DFT results

[evGW0@r2SCAN] chalcopyrite magnesium germanium arsenide: theoretical widest band gap in the vicinity of the Fermi level = 1.424 eV, theoretical highest occupied to lowest unoccupied eigenvalue gap = 1.424 eV
[PBEsol] monoclinic O4SeTe [Cc, No. 9], substitutional Ti on the Se site, 1 in 4: theoretical widest band gap in the vicinity of the Fermi level = 2.785 eV, theoretical highest occupied to lowest unoccupied eigenvalue gap = 2.785 eV